Simulation summary

Calculations on O6PaV3 (R3, rhombohedral) with HSE06 yield an average volume per atom of 12 Å3/atom.
Calculations on a neutral N vacancy in LaTa2N4 (Pnma) (N-rich) with r²SCAN yield a defect formation enthalpy ΔH_f of 3.3 eV.
With r²SCAN, we obtain for the Ag4InLi4 (10-12) surface (P-3m1, trigonal) a surface energy of 0.8 J/m2.
Calculations on BeMgSe2 (I-42d, tetragonal) (pair: Be Mg) with PET-MAD, in a cluster expansion on structures that the potential relaxed and DFT didn't yield a critical temperature for disordering predicted by a machine-learned interatomic potential's cluster expansion of 700 K, a temperature of complete disorder from a cluster expansion fitted to a machine-learned potential of 730 K, an antisite fraction at 1000 K from an MLIP-based cluster expansion of 49.9 % and a cluster-expansion ordering energy based on a machine-learned interatomic potential of 21 meV atom⁻¹.
Calculations on SrCu2O2 (I41/amd) (no spin) with r²SCAN yield a crystallographic density D_x of 5.62 g/cm^3 and an E_coh of 4.57 eV per atom. Experiment gives SrCu2O2 (I41/amd) a density of 5.51 g/cm³ (single crystal, direct density measurement).
With r²SCAN, we obtain for Cu4Pt5 (I4/mmm, tetragonal) a bulk modulus K of 219 GPa.
With r²SCAN, we obtain for the Ca3P4Si2 (10-1) surface (P2_1/c, monoclinic) an ionization energy of 4.5 eV.
With r2SCAN+rVV10, we obtain for the La2ScSi2 (221) surface (P4/mbm, tetragonal) a surface energy of 1.3 J/m2.
Calculations on tantalum heminitride (P4/nmm, tetragonal) with r²SCAN yield a shear elastic modulus of 120 GPa and a Young's modulus of 317 GPa. In experiments on Ta2N (P63/mmc), the Young's modulus is 350 GPa (as-sputtered, less dense than annealed film, on sapphire, nanoindentation).
Calculations on InRh2Te (P2_1/c, monoclinic) with r²SCAN yield a formation enthalpy of -0.4 eV per atom.
With r²SCAN, we obtain for As4BaMn4Na (Cmmm, orthorhombic) a crystallographic density D_x of 5.06 g/cm^3, an E_hull (compound itself excluded from the hull) of 31 meV atom⁻¹, an E_coh of 3.51 eV per atom and a density of states at the Fermi level of 0.41 per eV per atom.
With the study of adsorption in HSE06 (starting from r2SCAN's structures), we obtain for the S4Se2Zr5 (10-1) surface (C2/m, monoclinic) a DFT-HSE06 adsorption energy of atomic hydrogen of -0.02 eV, a DFT-HSE06 adsorption energy of atomic nitrogen of 0.37 eV and a HSE06 adsorption energy of H relative to that of N of -0.39 eV.
With r²SCAN, we obtain for Ca2Pd6Sb (R-3m, rhombohedral) a crystallographic density D_x of 8.11 g/cm^3, an E_hull (compound itself excluded from the hull) of -7 meV atom⁻¹, an E_coh of 4.15 eV per atom and a density of states at the Fermi level of 0.31 per eV per atom.
With r²SCAN, we obtain for ordered Rb0.25Na0.75Ag2 (R3m, rhombohedral) a formation enthalpy of 0.0 eV per atom.
Calculations on the (310) surface of La5AuTe4 (I4/m) with the study of adsorption in HSE06 (starting from r2SCAN+rVV10's structures) yield a DFT-HSE06 adsorption energy of atomic oxygen of -1.55 eV, a DFT-HSE06 adsorption energy of atomic sulfur of -2.18 eV and a HSE06 adsorption energy of O relative to that of S of 0.63 eV.
With r2SCAN+rVV10, we obtain for langasite-type calcium niobium gallium silicate a bulk modulus K of 115 GPa.
Calculations on Fe11Ir5 (P4/mmm, tetragonal) (double counting: fixed, kelvin: 600) with r2SCAN+DMFT at 600 K with a fixed double counting, paramagnetic yield a DMFT bandgap E_g in the PM phase of 0.0 eV, a maximum persistent local magnetic moment along one axis in the paramagnetic state (DMFT) of 2.36 Bohr magnetons and a maximum instantaneous local moment along a single axis (DMFT) of 2.65 Bohr magnetons.
Calculations on CsFe2S3 (Cmcm, orthorhombic) with r²SCAN yield a crystallographic density D_x of 3.60 g/cm^3, an E_hull (compound itself excluded from the hull) of -46 meV atom⁻¹ and an E_coh of 4.11 eV per atom.
With r²SCAN, we obtain for AgHgS (C2/m, monoclinic) a net magnetization of 0.0 μB per atom.
With r²SCAN, we obtain for Y7OsPd40Sn8 (I4/mmm) (no spin) a crystallographic density D_x of 10.03 g/cm^3, an E_coh of 4.67 eV per atom and a density of states at the Fermi level of 0.36 per eV per atom.
Calculations on the Bi2K3Tl3 (010) surface (Cmcm, orthorhombic) with RPBE (remark: relaxed again to a c axis 7% longer than its try's) yield an OH adsorption energy using the revised PBE functional of Hammer, Hansen and Nørskov of -0.41 eV.
With r²SCAN, we obtain for a neutral Ni vacancy in Y3Ni6Sn5 (Immm) a total magnetic moment change ΔM upon vacancy formation of 0.00 Bohr magnetons.
With the study of doping limits (r2SCAN+rVV10, against HSE06's band edges), we obtain for SrTe4Y2 (P2/m, monoclinic) an n-type doping limit (E_CBM − E_F) of -0.45 eV and a p-type doping limit above the VBM of 0.40 eV.
With HSE06, we obtain for calcium gallium sulfide (Cccm, orthorhombic) a computed direct gap E_g^dir of 3.92 eV and a computed E_g^SOC of 3.78 eV. When CaGa2S4 (orthorhombic, Fddd) is measured, the band gap is 4.2 eV.
Calculations on RhY2Zn (P2_1/m, monoclinic) with r²SCAN yield a formation enthalpy of -0.6 eV per atom.
With r2SCAN+rVV10, we obtain for L21 Ag2InSc a net magnetization of 0.0 μB per atom.
Calculations on Bi6In2Sr5 (Pbam, orthorhombic) with r2SCAN+rVV10 yield a bulk modulus K of 33 GPa.
With r²SCAN, we obtain for CaP3Rh4 (P4/mmm, tetragonal) a crystallographic density D_x of 7.56 g/cm^3, an E_hull (compound itself excluded from the hull) of 5 meV atom⁻¹, an E_coh of 5.25 eV per atom and a density of states at the Fermi level of 0.35 per eV per atom.
Calculations on Li4Mn3O16Ti5 (P2_1, monoclinic) with r2SCAN+U yield a shear elastic modulus of 57 GPa and a Young's modulus of 147 GPa.
With DD-r2SCANH with spin-orbit coupling, we obtain for lithium indium double tungstate (C2/c, monoclinic) a minimum direct energy gap less the fundamental gap with the dielectric-dependent hybrid DD-r²SCANH of 0.12 eV.
With r²SCAN, we obtain for a neutral Ca-site vacancy (VCa) in BiCa2Pd2 (Fdd2, orthorhombic) (Ca-rich regime) a defect formation enthalpy ΔH_f of 1.9 eV.
With RPBE, we obtain for the Ga5Pd13 (11-2) surface (C2/m, monoclinic) (remark: on (11−2), next to Ga and Pd) an activation barrier E_a for O2(ads) dissociation calculated with the RPBE functional of 0.145 eV, a dissociative chemisorption energy of O2 with fragments on neighbouring sites at the RPBE level of -1.82 eV and an O2 dissociation TS energy (RPBE) of -0.17 eV.